With r2SCAN meta-GGA, we obtain for Ba2OF2 in Ibam a ΔEf of -3.54 eV per atom.
With r2SCAN meta-GGA, we obtain for CaMg4Ga2 in Cmmm a ΔEf of -0.25 eV per atom.
With r2SCAN meta-GGA, we obtain for monoclinic ZnSbF5 in P21/c a ΔEf of -2.49 eV per atom.
With r2SCAN meta-GGA, we obtain for hexagonal intermetallic TiVAl in P63/mmc a ΔEf of -0.29 eV per atom.
Calculations on triclinic C14H6Br4F4I2N6 in P-1 with r2SCAN+rVV10 yield a ΔEf of -0.16 eV per atom.
With r2SCAN meta-GGA, we obtain for tetragonal lanthanum magnesium germanide LaMgGe in P4/nmm a ΔEf of -0.71 eV per atom.
With r2SCAN+rVV10, we obtain for triclinic sodium copper scandium chloride NaCuSc2Cl8 in P-1 a ΔEf of -2.09 eV per atom.
Calculations on orthorhombic zirconium tantalum silicide Zr3TaSi2 in Fmm2 with r2SCAN meta-GGA yield a ΔEf of -0.76 eV per atom.
With r2SCAN meta-GGA, we obtain for TiIr3B4 in P63/m a ΔEf of -0.50 eV per atom.
Calculations on BiCu3O2(SeO3)2Br in Pmmn with r2SCAN+rVV10 yield a ΔEf of -0.95 eV per atom.
Calculations on cubic intermetallic Y4RuIn in F-43m with r2SCAN meta-GGA yield a ΔEf of -0.43 eV per atom.
Calculations on LaIr2SnSb in P4/nmm with r2SCAN meta-GGA yield a ΔEf of -0.71 eV per atom.
With r2SCAN meta-GGA, we obtain for LaPtGa2Al4 in P4/mmm a ΔEf of -0.79 eV per atom.
Calculations on cubic magnesium iron phosphide MgFe4P12 in Im-3 with r2SCAN meta-GGA yield a ΔEf of -0.33 eV per atom.
With r2SCAN meta-GGA, we obtain for rhombohedral silver manganese selenide AgMnSe2 in R3m a ΔEf of -0.51 eV per atom.
With r2SCAN meta-GGA, we obtain for YbCu2 in Imma a ΔEf of -0.22 eV per atom.
Calculations on orthorhombic C3H2F3N in P212121 with r2SCAN+rVV10 yield a ΔEf of -0.67 eV per atom.
Calculations on orthorhombic intermetallic Ba3MgGa4 in Pmmn with r2SCAN meta-GGA yield a ΔEf of -0.39 eV per atom.
With r2SCAN+rVV10, we obtain for trigonal titanium telluride Ti2Te3 in P-31c a ΔEf of -0.87 eV per atom.
With r2SCAN meta-GGA, we obtain for orthorhombic intermetallic Mg5Au6 in Immm a ΔEf of -0.52 eV per atom.
With r2SCAN meta-GGA, we obtain for tetragonal ordered Zr0.5Ti0.5Fe in P4/mmm a ΔEf of -0.07 eV per atom.
With r2SCAN+U, we obtain for monoclinic potassium plutonium fluoride KPu2F8 in C2/m a ΔEf of -3.90 eV per atom.
Calculations on Ba5Al2Si7 in C2/m with r2SCAN meta-GGA yield a ΔEf of -0.48 eV per atom.
With r2SCAN+rVV10, we obtain for triclinic GeSbF5 in P1 a ΔEf of -2.35 eV per atom.
Calculations on trigonal rubidium thallium zinc fluoride Rb3TlZn2F8 in P-3m1 with r2SCAN meta-GGA yield a ΔEf of -2.59 eV per atom.
With r2SCAN meta-GGA, we obtain for LaFe2Al9 in I41/amd a ΔEf of -0.29 eV per atom.
Calculations on RbPdPu2S4 in Cmcm with r2SCAN meta-GGA yield a ΔEf of -1.71 eV per atom.
Calculations on monoclinic KLiN2H4S2O6 in P21 with r2SCAN meta-GGA yield a ΔEf of -1.24 eV per atom.
Calculations on monoclinic K6P6O18·3H2O in P21/m with r2SCAN meta-GGA yield a ΔEf of -2.12 eV per atom. Measurements on K2H2P2O7 (phase not stated) find a formation enthalpy of -2815.8 kJ/mol (298 K).
Calculations on monoclinic barium strontium sulfide BaSr5S6 in C2/m with r2SCAN+rVV10 yield a ΔEf of -2.47 eV per atom.
With r2SCAN meta-GGA, we obtain for tetragonal lanthanum palladium copper antimonide LaPdCuSb2 in P4/nmm a ΔEf of -0.77 eV per atom.
Calculations on rhombohedral cesium lithium gallium hydride CsLiGa2H8 in R-3 with r2SCAN meta-GGA yield a ΔEf of -0.21 eV per atom.